Sc2Mg in P-3m1 / r2SCAN / density of states at the Fermi energy: 0.56 per eV per atom
CsBaSiO3(OH) in P21 / r2SCAN / average volume per atom: 17.9 Å³ per atom